Calculated properties

* Sc4PtNi2Sn (R-3m): vdW-DF2 density of states within about 0.2 eV of the Fermi energy 0.774 states/eV per atom
* Sb2AsBi (I-42d): LDA (remark: doubtful) density of states within about 0.2 eV of the Fermi energy 0.602 states/eV per atom
* Ta-Co compound Ta7Co (Im-3m): r2SCAN+rVV10 density of states within about 0.2 eV of the Fermi energy 1.002 states/eV per atom
* Mo-Ir-Rh compound Mo6IrRh (Pm-3): r²SCAN density of states within about 0.2 eV of the Fermi energy 1.194 states/eV per atom